Simulation summary

When Er on Si's site in beta-Si3N4 (space group P63/m) (charge -1) is calculated with PBEsol (remark: its small supercell probably lowers the symmetry), the interatomic separation r(Er-N) for the 3 N atoms closest to Er is 2.08 angstrom, the Er–N stretching force constant for the 3 nearest N neighbors is 15.7 eV/Å², the interatomic distance r(Er–N) to the 4th closest N atom is 2.10 angstrom and the Er–N stretching force constant for the 4th nearest N atom is 13.9 eV/Å².